compound; symmetry; case; functional; remark; result
PbSb2O6; P-31m; +1.5% uniaxial strain along [1-100], other dimensions held; DFT-PBEsol; -; "hole effective mass (harmonic mean over directions) 0.682 m₀; strain energy Es 2.035 meV per atom; uniaxial stress (tension positive) 3.319 GPa"
CaGeO3 wollastonite; P-1; +1.6% biaxial strain in the (001) plane; DFT (r2SCAN); doubtful; hole effective mass (harmonic mean over directions) 5.175 m₀
Li2AlGaSSe3; P1; -; AM05; -; hole effective mass (harmonic mean over directions) 0.556 m₀
orthorhombic GeSe; -; -; r²SCAN+rVV10; -; hole effective mass (harmonic mean over directions) 1.159 m₀
double perovskite NaBa2O6I; -; -; DFT (r2SCAN); doubtful; hole effective mass (harmonic mean over directions) 1.765 m₀
Al6Se5S; P3m1, trigonal; -1.5% (0001) biaxial strain; rev-vdW-DF2; -; "hole effective mass (harmonic mean over directions) 0.447 m₀; strain energy Es 4.172 meV per atom; average in-plane stress (σxx + σyy)/2 (tensile > 0) -1.805 GPa"
N2Se3O; Cc, monoclinic; -; r²SCAN+D3(BJ); doubtful; hole effective mass (harmonic mean over directions) 2.592 m₀
PbSnS2; Amm2; +2% biaxial strain in the (001) plane, other dimensions held; r²SCAN+rVV10; -; "hole effective mass (harmonic mean over directions) 0.240 m₀; strain energy Es 8.012 meV per atom; average in-plane stress (σxx + σyy)/2 (tensile > 0) 2.465 GPa"
CdSiCl6; R-3, rhombohedral; -; DFT-PBEsol; doubtful; hole effective mass (harmonic mean over directions) 1.695 m₀
Ti3Pt2NiSi3; P3m1, trigonal; -; TASK; -; hole effective mass (harmonic mean over directions) 1.095 m₀
SrGaTaO5; C2/c; +0.75% uniaxial strain along [010]; DFT-PBEsol; -; "hole effective mass (harmonic mean over directions) 2.459 m₀; strain energy Es 0.428 meV per atom; uniaxial stress (tension positive) 1.475 GPa"
C13H10N4O5; C2, monoclinic; external pressure of 2 GPa; HISS; doubtful; hole effective mass (harmonic mean over directions) 2.416 m₀
Pb2ScBiO6; Fm-3m; -; DFT-PBEsol; doubtful; hole effective mass (harmonic mean over directions) 1.563 m₀
K3RbHgP2; R3m, rhombohedral; -; DFT (r2SCAN); doubtful; hole effective mass (harmonic mean over directions) 2.279 m₀
In4SiO8; C2/m; at 16 GPa; mBJ; doubtful; hole effective mass (harmonic mean over directions) 5.744 m₀
As2Sb2Se3Te3; P2/m; -; HLE16; -; hole effective mass (harmonic mean over directions) 0.279 m₀
CO2 phase I; -; -; LAK; doubtful; hole effective mass (harmonic mean over directions) 5.104 m₀
K2TaSBr5; I4mm; -; hybrid DFT (HSE06); doubtful; hole effective mass (harmonic mean over directions) 1.277 m₀
V2O5; I4/mmm; -; DFT (r2SCAN); -; hole effective mass (harmonic mean over directions) 1.893 m₀
C4H11NO2; P21/c, monoclinic; external pressure of 4.5 GPa; r²SCAN+D3(BJ); doubtful: two programs disagree under rVV10; hole effective mass (harmonic mean over directions) 1.460 m₀
C3H3IO2; Cmce, orthorhombic; -; vdW-DF-cx; doubtful; hole effective mass (harmonic mean over directions) 3.188 m₀
C7H10O5; P21, monoclinic; -; MS-PBEl; doubtful; hole effective mass (harmonic mean over directions) 8.426 m₀
LuSeO3F; P-1; -1.5% biaxial strain in the (001) plane; DFT (r2SCAN); -; "hole effective mass (harmonic mean over directions) 2.008 m₀; strain energy Es 4.035 meV per atom; average in-plane stress (σxx + σyy)/2 (tensile > 0) -2.119 GPa"
SrH2F4; Fddd, orthorhombic; -; DFT (r2SCAN); -; "hole effective mass (harmonic mean over directions) 5.567 m₀; GH 15.73 GPa; aggregate Young's modulus Y (VRH) 42.65 GPa; Poisson's ratio (Voigt–Reuss–Hill average) 0.355; isotropic aggregate VP 4.680 km s⁻¹"
Li3MoO3H3; R3; -; hybrid DFT (HSE06); doubtful; hole effective mass (harmonic mean over directions) 3.171 m₀
C20H28Br2O4; P21/c, monoclinic; external pressure of 4 GPa; r²SCAN+D3(BJ); -; hole effective mass (harmonic mean over directions) 3.125 m₀
CaK2Se2; P-3m1, trigonal; -; DFT-PBEsol; doubtful; hole effective mass (harmonic mean over directions) 2.307 m₀
cubic BaTiO3; -; external pressure of 16 GPa; DFT-PBEsol; doubtful; hole effective mass (harmonic mean over directions) 1.044 m₀
C4H4AlI3N2; P-1, triclinic; -; optPBE-vdW; doubtful; hole effective mass (harmonic mean over directions) 2.381 m₀
C4H5N2O3P; P21/c, monoclinic; external pressure of 1 GPa; HSE06+D3(BJ); doubtful; hole effective mass (harmonic mean over directions) 2.191 m₀
Al7Sb5As2; R3m, rhombohedral; -; DFT (r2SCAN); -; hole effective mass (harmonic mean over directions) 0.256 m₀
Sn2SiSSe5; P3m1, trigonal; -; revTPSS; doubtful: the gap is so narrow that the bands may be inverted; hole effective mass (harmonic mean over directions) 0.536 m₀